{"compound": "N4ThTi2", "space_group": "Cmmm", "method": "DFT (r2SCAN)", "total magnetic moment per atom [μB per atom]": 0.00}
{"compound": "GdFeO3-type monostrontium ruthenate", "method": "DFT-PBE", "total magnetic moment per atom [μB per atom]": 0.40, "expt.": "saturation moment per atom = 0.28 μB (orthorhombic perovskite)"}
{"compound": "CsAgP2S6", "space_group": "C2", "method": "r²SCAN+rVV10", "total magnetic moment per atom [μB per atom]": 0.00}
{"compound": "F3Li7Si", "space_group": "P4/mmm", "method": "DFT (r2SCAN)", "total magnetic moment per atom [μB per atom]": 0.00}
{"compound": "LiPd2Al", "space_group": "Fm-3m", "method": "DFT-PBE", "total magnetic moment per atom [μB per atom]": 0.00}
{"compound": "C4CuNaSr", "space_group": "R3m", "method": "DFT (r2SCAN)", "total magnetic moment per atom [μB per atom]": 0.00}
{"compound": "LiNaO", "space_group": "R-3", "method": "DFT (r2SCAN)", "total magnetic moment per atom [μB per atom]": 0.00}
{"compound": "LaMg2", "space_group": "P6/mmm", "method": "DFT (r2SCAN)", "total magnetic moment per atom [μB per atom]": 0.00}
{"compound": "InKP2S7", "space_group": "C2", "method": "DFT (r2SCAN)", "total magnetic moment per atom [μB per atom]": 0.00}
{"compound": "AcPtSb", "space_group": "P63/mmc", "method": "r²SCAN+rVV10", "total magnetic moment per atom [μB per atom]": 0.00}
{"compound": "Fe2MnS4", "space_group": "Imma", "method": "DFT (r2SCAN)", "total magnetic moment per atom [μB per atom]": 0.65}
{"compound": "BaZn(CO3)F2", "space_group": "P63/m", "method": "r²SCAN+rVV10", "total magnetic moment per atom [μB per atom]": 0.00}